ordered Ta0.6Nb0.4C (R-3m, No. 166) by PET-OMAD-S (machine-learned potential) → bulk modulus B_0 291 GPa
RuNiGe2 (P21/m, No. 11) by PET-OMat-S (machine-learned potential) → bulk modulus B_0 148 GPa
NaLi2Cu3Cl6 (P31m, No. 157) by DFT (PBE) → bulk modulus B_0 32 GPa
BiSbCr2O6 (R3) by MACE-MPA-0 (machine-learned potential) → bulk modulus B_0 141 GPa
Mg3LiAu2 (P-3m1, No. 164) by MACE-MPA-0 (machine-learned potential) → bulk modulus B_0 57 GPa
zirconium(IV) selenide (P-3m1, No. 164) by PET-OMat-S+D3(BJ) (machine-learned potential) → bulk modulus B_0 41 GPa
MgCu2ZnO4 (Pmmm) by DFT (PBEsol) → bulk modulus B_0 187 GPa
Ca8Bi4SO (Cmmm, No. 65) by MACE-MPA-0 (machine-learned potential) → bulk modulus B_0 39 GPa
TiPBr (Pmmn, No. 59) by PBE+D3(BJ) → bulk modulus B_0 35 GPa
Sr2Ca2AsPBr2 (I4/mmm, No. 139) by DFT (PBEsol) → bulk modulus B_0 42 GPa
RuIr3O8 (Cmmm, No. 65) by MACE-MPA-0 (machine-learned potential) → bulk modulus B_0 256 GPa
Cu2WP2Cl2 (Fmm2, No. 42) by SevenNet-0+D3(BJ) (machine-learned potential) → bulk modulus B_0 24 GPa
Ta2NbC3 (Immm) by PET-MAD-S 1.6 (machine-learned potential) → bulk modulus B_0 244 GPa
Au2Cu3 (C2/m, No. 12) by EAM (force field) → bulk modulus B_0 211 GPa
Ni3In2Sb2 (C2/m) by PET-OMat-S (machine-learned potential) → bulk modulus B_0 87 GPa
TaNb3 (Fm-3m) by PET-OMAD-S (machine-learned potential) → bulk modulus B_0 154 GPa
LiAgPdH2 (Cmcm) by PET-MAD-S 1.6 (machine-learned potential) → bulk modulus B_0 64 GPa
Sr2CaMgC4O12 (Pm, No. 6) by DFT (PBE) → bulk modulus B_0 68 GPa
Ni2Cu5 (R-3m, No. 166) by PET-OMat-S (machine-learned potential) → bulk modulus B_0 161 GPa
ordered ZrS0.5Se1.5 (Cm, No. 8) by MACE-MPA-0+D3(BJ) (machine-learned potential) → bulk modulus B_0 35 GPa
ordered Al0.5Ga0.5As (P4/mmm, No. 123) by DFT-LDA → bulk modulus B_0 92 GPa
HfWO4 (P21) by DFT (PBE) → bulk modulus B_0 237 GPa
Hf3Zr2TiN6 (C2/m, No. 12) by MACE-MPA-0 (machine-learned potential) → bulk modulus B_0 270 GPa
ordered W0.5Mo0.5Ge0.5Si1.5 (Amm2, No. 38) by PET-MAD-S 1.6 (machine-learned potential) → bulk modulus B_0 191 GPa